Computed values

* Fe2Co3Mn4 (space group #12): PBEsol (remark: doubtful) average distance from the Mn site to its 12 nearest neighbors 2.429 angstrom
* MnPd2Ni6 (space group #12): PBEsol average distance from the Mn site to its 12 nearest neighbors 2.557 angstrom
* Fe2Mn3Pd4 (space group #12): PBEsol (remark: not the ground state) average distance from the Mn site to its 12 nearest neighbors 2.687 angstrom
* Fe2PdMn6 (space group #12): PBEsol (remark: not the ground state; doubtful) average distance from the Mn site to its 12 nearest neighbors 2.486 angstrom